Simulation summary

| crystal | space group | case | method | result |
|---|---|---|---|---|
| RbBeCl₃ | Cmc2₁ | (010)-oriented surface, thickness t = 20.6 Å | MS2 | ionisation energy 6.96 eV |
| La₃TiAlS₇ | P6₃ | point defect Sn_Al, 1 in every 4 substituted | DFT-HSE06 | energy of substitution 2.89 eV |